Simulation summary

La2TiIr3Si4 (lanthanum titanium iridium silicide) (space group P-4m2) was studied in r²SCAN, where its formation energy from the elements equals -1.0 eV atom⁻¹.
Within r2SCAN shifted to the HSE06 gap, KMoTeO6 (space group P-31c) is found to have an index of refraction at 589 nm for light polarized perpendicular to the c-axis of 3.31 and a refractive index n in the crystallographic c direction at λ = 589 nm of 1.87.
Within r2SCAN+rVV10, Ba2OIF (space group Cmme) is found to have a Ba 5p PDOS per atom integrated over occupied states of 5.9, a DOS-weighted average of E − E_VBM over occupied Ba 5p states of -10.70 eV, an O 2p PDOS per atom integrated over occupied states of 5.5, a DOS-weighted average of E − E_VBM over occupied O 2p states of -0.36 eV, an I 5p PDOS per atom integrated over occupied states of 5.7 and a DOS-weighted average of E − E_VBM over occupied I 5p states of -1.75 eV.
USbS4 (space group C2/m) was studied in r2SCAN+rVV10, where its absolute local spin moment on U including SOC equals 1.09 Bohr magnetons.
Within HSE06, potassium copper phosphate (KCuPO4) (space group P2_1) is found to have a calculated energy gap of 3.8 eV.
Ba4AmIr3O12 (space group C2/m) was studied in r²SCAN, where its calculated direct band gap equals 0.12 eV and its calculated band gap including spin-orbit coupling equals 0.00 eV.
Ba2CoF6 (barium cobalt fluoride) (space group I4/mmm) was studied in r2SCAN+U, where its magnitude of CQ(Co) equals 99.4 MHz and its highest-frequency Co NQR line equals 20.9 MHz.
V2W2Mo3 intermetallic (space group C2/m) was studied in r²SCAN, where its first-neighbor distance r(W–Mo) equals 2.66 Å, its shortest Mo–Mo bond length equals 2.68 Å and its first-neighbor distance r(V–Mo) equals 2.68 Å.
Cs3Rb2InCl6 (cesium rubidium indium chloride) (space group C2/m) was studied in r²SCAN, where its r2SCAN band gap without spin-orbit coupling equals 3.66 eV.
Within r²SCAN, Y2Zn2Al3 (space group Cmcm) is found to have a reflectance at a wavelength of 450 nm of 54 %, a reflectance at a wavelength of 550 nm of 58 %, a reflectance at a wavelength of 633 nm of 59 % and a reflectance at a wavelength of 650 nm of 58 %.
CePtSi2 (space group Cmcm) was studied in r²SCAN, where its density of states at the Fermi level with spin-orbit coupling equals 0.71 per eV per atom.
Within r²SCAN, Y2Ag2Al3 intermetallic (space group Cmcm) is found to have a Drude plasma energy ħΩ_p of 3.14 eV, a vF,rms of 3.66 ×10⁵ m/s, a ρ0λ product of 20.2 ×10⁻¹⁶ Ω m², a lowest plasma frequency ωp of 2.73 eV, a maximum plasma frequency of 3.74 eV and a resistivity–mean free path product along the best axis of 15.2 ×10⁻¹⁶ Ω m².
MnZrV2O6 (manganese zirconium vanadium oxide) (space group P1) was studied in r2SCAN+U, where its formation energy from the elements equals -2.8 eV atom⁻¹.
SrCrTeO6 (space group P-31c) was studied in r2SCAN shifted to the HSE06 gap, where its index of refraction at 589 nm for light polarized perpendicular to the c-axis equals 2.03 and its refractive index n in the crystallographic c direction at λ = 589 nm equals 1.89.
Within r²SCAN, vesignieite (BaCu3V2O8(OH)2) (space group C2/m) is found to have a formation energy from the elements of -1.9 eV atom⁻¹.
C24H26N4 (space group P-1) was studied in r2SCAN+rVV10 shifted to the HSE06 gap, where its index of refraction at 589 nm along a principal axis tilted 18° from a equals 1.61, its principal refractive index at 589 nm (axis inclined 40° to c) equals 1.77 and its refractive index at 589 nm for light polarized at 28° to b equals 2.21.